First-principles data

| crystal | space group | case | functional | result | experimental value |
|---|---|---|---|---|---|
| GaIn₂O₆Sc | No. 146 | - | DFT-r2SCAN | bulk modulus B0 188 GPa | - |
| HfSe₂ | - | isolated sheet, biaxially strained in-plane by -0.8% | DFT-PBEsol | lattice parameter along the a axis 3.678 Å; thickness between the outermost atoms 3.177 Å | - |
| InCu3O2 | P2 | (100) surface, 9.1 Å film | MACE-MPA-0 (machine-learned potential) | surface energy γ 0.4 J/m² | - |
| CaSn | No. 63 | - | PET-MAD-S 1.6 (machine-learned potential) | heat of formation -0.8 eV/atom | formation enthalpy -38 kcal/mol (298 K) |
| B₄ScTa | No. 47 | neutral Sc-on-Ta antisite, -1.5% biaxial strain in the (001) plane ({10-10} of the parent hexagonal lattice), 24-atom supercell | DFT-PBE | average displacement of first-nearest-neighbor atoms away from the defect site 0.002 Å; maximum displacement of a host atom from its unrelaxed position 0.006 Å | - |
| B2 CoAl | Pm-3m | neutral O interstitial, 32-atom cell | DFT-PBE | maximum displacement of a host atom from its unrelaxed position 0.409 Å | - |
| MnP | - | (001)-cut slab, roughly 9 Å in thickness, outermost P sites occupied by Sb | DFT-PBE | D(E) averaged from about 0.2 eV below to about 0.2 eV above EF 0.678 states/eV per atom; spin polarization near the Fermi level -28.17 %; largest on-site spin moment 2.569 μB | - |
| MnFe2Al | Immm | Pb substituting for Al, under +0.75% of biaxial strain in the (100) plane ({110} on the underlying cubic axes), 1 in 8 | DFT-PBEsol | lattice parameter along the a axis 4.001 Å; b 3.990 Å; c 5.628 Å; average bond length at the dopant site (8 nearest neighbors) 2.541 Å; relative change in volume per atom 1.429 % | - |